Calculations on monoclinic Sr2PdGe2O7 [C2/c, no. 15] (compare: mixture) with LDA yield a volume in the local-density approximation of 13.62 Å³ per atom and a LDA-calculated formation enthalpy ΔHf at 0 K of -2.263 eV/atom.

Calculations on triclinic GdGaWO6 [P-1, no. 2] with r²SCAN yield a mean atomic volume of 12.2 Å³ per atom.

With r²SCAN+rVV10, we obtain for trigonal Mn5As2Te2 [P-3m1, no. 164] a formation energy from the elements of -0.47 eV/atom.

Calculations on rhombohedral MgIn2Se4 [R-3m, no. 166] with r²SCAN+rVV10 yield a mean atomic volume of 27.0 Å³ per atom.